Computed values

PBEsol ΔSCF on r2SCAN+rVV10 geometries gives a C atom (bonded to 2 C and N) of intact adsorbed aniline on pristine RuAl (110) facet (coverage = 1.00/nm2) (remark: not checked against measurements) a core-level C 1s binding-energy shift (relative to C bonded to N and 2 C in gaseous aniline, after adding the adsorbate-free surface's work function) of -1.21 eV.